{"compound": "orthorhombic La5NiGa2", "space_group": "Pbam, No. 55", "system": "(110) surface, La-terminated, with La and 2 Ni beneath", "method": "r2SCAN meta-GGA", "workfunction [eV]": 2.76}